Task: estimate the GGA-PBEsol result for L10 VRh.
Answer: lowest zone-center optical phonon frequency (negative if imaginary) 179.7 1/cm